Computed values

otherwise hydrogen-terminated Si(001)-2×1 surface, reaction F* + H* → HF(g) (recombinative desorption) at the two atoms of one dimer (Si-F and Si-H), slab area 2.36 nm² per cell by transition-state theory on HSE06-D3(BJ)//r2SCAN+rVV10 (remark: r2SCAN+rVV10 missed its lab check on barriers; the products lie above the transition state; the saddle may be that of another motion) → log10 of the rate constant of crossing the barrier in s⁻¹ (400 °C) -6.9, log10 of the rate constant of crossing the barrier in s⁻¹ (600 °C) -2.1, log10 of the rate constant of crossing the barrier in s⁻¹ (800 °C) 1.0, log10 of the rate constant of crossing the barrier in s⁻¹ (1000 °C) 3.1
α-cristobalite SiO2(101) with single silanols (one OH per surface Si) at 4.9 per nm², reaction O-SiH3* + N2O → O-SiH2(OH)* + N2 (oxidant's insertion; following O-H* + SiH3(NiPr2) → O-SiH3* + HNiPr2; the grafted Si is bonded to one O of the surface), periodic surface cell, 1.63 nm² by transition-state theory on HSE06-D3(BJ)//r2SCAN+rVV10 (remark: not checked against measurements) → log10 of the rate constant of crossing the barrier in s⁻¹ (from the adsorbed state, 300 °C) -6.0, log10 of the rate constant of crossing the barrier in s⁻¹ (from the adsorbed state, 400 °C) -3.3
Si(001) 2×1 surface with the first layer replaced by Ge, without co-adsorbates, reaction SiCl3* → SiCl2* + Cl* (decomposition of an adsorbed fragment; the group's Cl moves to a surface Ge atom that is two bonds from its site, and its Si atom bonds to a surface Ge atom that is two bonds from its site) at the two atoms of one dimer (Ge-SiCl3 and Ge-Cl), periodic surface cell, 2.36 nm² by transition-state theory on rev-vdW-DF2//r2SCAN+rVV10 (remark: r2SCAN+rVV10 missed its lab check on barriers; a state with two lone dangling bonds may have a lower, spin-polarized form) → log10 of the rate constant of crossing the barrier in s⁻¹ (400 °C) 4.5, log10 of the rate constant of crossing the barrier in s⁻¹ (600 °C) 6.5, log10 of the rate constant of crossing the barrier in s⁻¹ (800 °C) 7.8, log10 of the rate constant of crossing the barrier in s⁻¹ (1000 °C) 8.6
Ge(100)-2×1 with both atoms of every dimer capped by a single H, reaction Ge-H* + MoO2Cl2 → Ge-MoO2Cl* + HCl (ligand exchange on a hydrogen-ended surface), periodic surface cell, 1.28 nm² by transition-state theory on HSE06-D3(BJ)//r2SCAN+rVV10 (remark: not checked against measurements) → log10 of the rate constant of crossing the barrier in s⁻¹ (from the adsorbed state, 300 °C) 4.0, log10 of the rate constant of crossing the barrier in s⁻¹ (from the adsorbed state, 400 °C) 5.3